Calculated properties

Calculations on tetragonal Ca₂ScNi₃As₄ in P-4m2 with r²SCAN yield an electrons per atom (filled shells, Sc 3d) of 2.0, a band centre from the Fermi level (filled shells, Sc 3d) of -2.26 eV, an electrons per atom (filled shells, Ni 3d) of 8.9, a band centre from the Fermi level (filled shells, Ni 3d) of -1.90 eV, an electrons per atom (filled shells, As 4s) of 1.7 and a band centre from the Fermi level (filled shells, As 4s) of -11.50 eV.

With r²SCAN+rVV10, we obtain for monoclinic Ca₅GaBi₆ in C2/m a permittivity at 633 nm (ε1) of -3.2 and a permittivity at 633 nm (ε2) of 13.

With r²SCAN+rVV10, we obtain for orthorhombic BaLa₄Se₆ in Cmcm a formation energy of -2.31 eV per atom.

Calculations on monoclinic CsBa₂PuO₆ in P2₁/c with r²SCAN yield a sizes of spin moments (with spin-orbit coupling, Pu) of 1.08 μB and a net spin moment (with spin-orbit coupling) of 0.97 μB per formula unit.

Calculations on Ta6CoAl2 in P-62m with r²SCAN yield a plasma frequency of 3.84 eV, a rms Fermi velocity of 4.47 ×10⁵ m/s, a resistivity times mean free path of 15.2 ×10⁻¹⁶ Ω m², a lowest plasma frequency of 1.98 eV, a highest plasma frequency of 6.04 eV and a resistivity times mean free path along best axis of 6.26 ×10⁻¹⁶ Ω m².

With r²SCAN, we obtain for orthorhombic Sr₄Pt₃Ga in Pmm2 a reflectance (450 nm) of 44 %, a reflectance (550 nm) of 45 %, a reflectance (633 nm) of 43 % and a reflectance (650 nm) of 43 %.

With r²SCAN+rVV10, we obtain for C13H11BrO2 in P21 a hole mass (along b) of 4.0 m_e, a hole mass (at 4° from c) of 11 m_e and a hole mass (at 4° from the normal to the bc plane) of 23 m_e.

With r²SCAN, we obtain for monoclinic SiO₂ (silicon dioxide) in C2/m a distance to the next valence band of 0.00 eV.

With r²SCAN+U, we obtain for LuPuO4 in P4/mmm a computed band gap of 0.31 eV.

Calculations on Ba3Fe2O8 in C2/m with r²SCAN+U yield an electron density of states mass of 3.1 m_e, an effective density of conduction states at 300 K of 1.3e+20 per cm³, a distance to the next conduction band of its spin of 0.40 eV, a hole mass of 2.1 m_e, a hole density of states mass of 2.4 m_e and an effective density of valence states at 300 K of 9.1e+19 per cm³.

With r²SCAN, we obtain for hexagonal Zr₃Rh₂Ga₄ in P-6 a states at the Fermi level of 0.41 per eV per atom.

With r²SCAN+rVV10, we obtain for monoclinic NaPaCl₅ in C2/c an electrons per atom (filled shells, Pa 6d) of 2.0, an electrons per atom (filled shells, Pa 5f) of 1.8, a band centre from the valence band top (filled shells, Pa 5f) of -1.55 eV, an electrons per atom (filled shells, Cl 3p) of 5.4 and a band centre from the valence band top (filled shells, Cl 3p) of -3.98 eV.

Calculations on monoclinic La₂MnVS₆ in P2₁/c with r²SCAN yield a nearest neighbours (Mn–S) of 2.37 Å, a nearest neighbours (V–S) of 2.39 Å and a nearest neighbours (La–S) of 2.88 Å.

Calculations on FeCrN2 in I-42d with r²SCAN yield a field gradient Vzz (N) of -0.37 ×10²¹ V/m², a field gradient's asymmetry (N) of 0.27, a quadrupole coupling size (N) of 0.184 MHz and a highest NQR line (N) of 0.150 MHz.

With r²SCAN, we obtain for BaIn8 in I4/mmm a colour CIELAB (L*) of 92, a colour CIELAB (a*) of 0.00, a colour CIELAB (b*) of -1 and a colour CIELAB (C*) of 1.

With r²SCAN, we obtain for YAg6Ga2 in P4/mmm a unscreened plasma energy of free electrons of 5.61 eV, a least unscreened plasma energy over polarisations of 5.54 eV, a lowest plasmon of 10.51 eV, a plasmonic quality −ε1/ε2 at 633 nm of 1.3, a sunlight absorbed by an opaque piece of 26 % and a daylight through a 10 nm film of 39 %.